wurtzite-structure GaN with 12.5% cation-site occupancy by titanium and 4.17% charge-compensating metal-site vacancies, zero stress, one Ga40Ti6N48 special quasirandom structure (SQS) by HSE (remark: not checked against measurements) → clamped static relative permittivity perpendicular to the c axis 10.00, static dielectric constant parallel to c at constant strain, ε∥^S 11.15
wurtzite GaN with Hf on 18.8% of the cation sites and compensating vacancies on 6.25% of the cation sites, stress-free, one quasi-random Ga36Hf9N48 cell by GGA-PBEsol (remark: not checked against measurements) → clamped static relative permittivity perpendicular to the c axis 11.12, static dielectric constant parallel to c at constant strain, ε∥^S 16.31
wurtzite AlN alloyed with Gd at 8.33% of the cation sites, (0001) film, -3% epitaxial strain, one Al44Gd4N48 SQS supercell by GGA-PBEsol (remark: not checked against measurements) → clamped static relative permittivity perpendicular to the c axis 8.79, static dielectric constant parallel to c at constant strain, ε∥^S 10.34
wurtzite GaN alloyed with B at 4.17% of the cation sites, zero stress, one Ga46B2N48 special quasirandom structure (SQS) by HSE (remark: not checked against measurements) → clamped static relative permittivity perpendicular to the c axis 9.38, static dielectric constant parallel to c at constant strain, ε∥^S 10.36
wurtzite AlN with Mg and Hf substituting for 25% and 25% of all cations, respectively, and confined to every second (0001) plane, relaxed lattice, Al24Mg12Hf12N48 simulation cell by GGA-PBEsol → clamped static relative permittivity perpendicular to the c axis 10.33, static dielectric constant parallel to c at constant strain, ε∥^S 12.69
wurtzite GaN with 16.7% Ca and 8.33% Ta on the cation sublattice, zero stress, one Ga36Ca8Ta4N48 special quasirandom structure (SQS) by GGA-PBEsol (remark: not checked against measurements) → clamped static relative permittivity perpendicular to the c axis 11.66, static dielectric constant parallel to c at constant strain, ε∥^S 13.25
wurtzite GaN with Zn on 16.7% of the cation sites and Si on 16.7% of the cation sites, (0001) film at +2% biaxial strain, one quasi-random Ga32Zn8Si8N48 cell by r²SCAN (remark: not checked against measurements) → clamped static relative permittivity perpendicular to the c axis 10.89, static dielectric constant parallel to c at constant strain, ε∥^S 11.18
wurtzite Al0.83Sc0.17N alloyed with Gd at 16.7% of the cation sites, zero stress, one Al32Sc8Gd8N48 special quasirandom structure (SQS) by r²SCAN+rVV10 → clamped static relative permittivity perpendicular to the c axis 10.27, static dielectric constant parallel to c at constant strain, ε∥^S 12.98
wurtzite AlN with 4.17% In and 4.17% Lu on the cation sublattice, zero stress, one Al44In2Lu2N48 special quasirandom structure (SQS) by r²SCAN → clamped static relative permittivity perpendicular to the c axis 8.15, static dielectric constant parallel to c at constant strain, ε∥^S 9.70
wurtzite AlN with 12.5% Mg and 4.17% Mo on the cation sublattice, zero stress, one Al40Mg6Mo2N48 special quasirandom structure (SQS) by LDA → clamped static relative permittivity perpendicular to the c axis 9.24, static dielectric constant parallel to c at constant strain, ε∥^S 12.02
wurtzite AlN with 4.17% B and 4.17% La on the cation sublattice, zero stress, one Al44B2La2N48 special quasirandom structure (SQS) by GGA-PBEsol → clamped static relative permittivity perpendicular to the c axis 9.54, static dielectric constant parallel to c at constant strain, ε∥^S 11.24
wurtzite AlN alloyed with B at 4.17% of the cation sites, (0001) film, -2% epitaxial strain, one Al46B2N48 SQS supercell by r²SCAN+rVV10 (remark: not checked against measurements) → clamped static relative permittivity perpendicular to the c axis 7.64, static dielectric constant parallel to c at constant strain, ε∥^S 9.02
wurtzite Al0.67Sc0.33N with B on 16.7% of the cation sites, (0001) film at +3% biaxial strain, one quasi-random Al24Sc16B8N48 cell by r²SCAN (remark: not checked against measurements) → clamped static relative permittivity perpendicular to the c axis 11.54, static dielectric constant parallel to c at constant strain, ε∥^S 18.61
wurtzite Al0.67Sc0.33N with Zn on 8.33% of the cation sites and O on 8.33% of the anion sites, stress-free, one quasi-random Al28Sc16Zn4N44O4 cell by GGA-PBEsol → clamped static relative permittivity perpendicular to the c axis 10.03, static dielectric constant parallel to c at constant strain, ε∥^S 17.40
wurtzite GaN with 16.7% Mg and 16.7% Hf on the cation sublattice, (0001) film, -2% epitaxial strain, one Ga32Mg8Hf8N48 SQS supercell by LDA (remark: not checked against measurements) → clamped static relative permittivity perpendicular to the c axis 10.17, static dielectric constant parallel to c at constant strain, ε∥^S 11.80
wurtzite Al0.75Sc0.25N alloyed with In at 4.17% of the cation sites, zero stress, one Al34Sc12In2N48 special quasirandom structure (SQS) by r²SCAN+rVV10 → clamped static relative permittivity perpendicular to the c axis 9.20, static dielectric constant parallel to c at constant strain, ε∥^S 11.98
wurtzite ZnO with 4.17% Na and 4.17% Al on the cation sublattice, zero stress, one Zn44Na2Al2O48 special quasirandom structure (SQS) by r²SCAN+rVV10 (remark: not checked against measurements) → clamped static relative permittivity perpendicular to the c axis 8.47, static dielectric constant parallel to c at constant strain, ε∥^S 9.32
wurtzite AlN with 16.7% B and 16.7% Lu on the cation sublattice, zero stress, one Al32B8Lu8N48 special quasirandom structure (SQS) by LDA → clamped static relative permittivity perpendicular to the c axis 10.73, static dielectric constant parallel to c at constant strain, ε∥^S 12.55
wurtzite AlN with In on 4.17% of the cation sites and Y on 4.17% of the cation sites, stress-free, one quasi-random Al44In2Y2N48 cell by r²SCAN → clamped static relative permittivity perpendicular to the c axis 8.29, static dielectric constant parallel to c at constant strain, ε∥^S 9.84
wurtzite GaN alloyed with In at 33.3% of the cation sites, (0001) film, 0% epitaxial strain, one Ga32In16N48 SQS supercell by r²SCAN+rVV10 (remark: not checked against measurements) → clamped static relative permittivity perpendicular to the c axis 10.70, static dielectric constant parallel to c at constant strain, ε∥^S 11.85
wurtzite GaN with 25% Sr and 25% Zr on the cation sublattice, zero stress, one Ga24Sr12Zr12N48 special quasirandom structure (SQS) by GGA-PBEsol (remark: not checked against measurements) → clamped static relative permittivity perpendicular to the c axis 15.41, static dielectric constant parallel to c at constant strain, ε∥^S 19.41
wurtzite AlN with Li on 16.7% of the cation sites and Ta on 16.7% of the cation sites, stress-free, one quasi-random Al32Li8Ta8N48 cell by r²SCAN+rVV10 → clamped static relative permittivity perpendicular to the c axis 10.29, static dielectric constant parallel to c at constant strain, ε∥^S 21.54
wurtzite AlN with 12.5% Mg and 12.5% Ti on the cation sublattice, zero stress, one Al36Mg6Ti6N48 special quasirandom structure (SQS) by r²SCAN+rVV10 → clamped static relative permittivity perpendicular to the c axis 8.96, static dielectric constant parallel to c at constant strain, ε∥^S 11.41
wurtzite GaN with 8.33% Ca and 4.17% Ta on the cation sublattice, zero stress, one Ga42Ca4Ta2N48 special quasirandom structure (SQS) by HSE (remark: not checked against measurements) → clamped static relative permittivity perpendicular to the c axis 9.90, static dielectric constant parallel to c at constant strain, ε∥^S 11.07